Calculated properties

DFT-PBEsol gives monoclinic PbSrBa2Se4 (P2/m, no. 10) (+1.5% equibiaxial strain in (001)) a strain energy per atom of 2.797 meV per atom and a ⟨σ_∥⟩ (tension positive) of 0.922 GPa.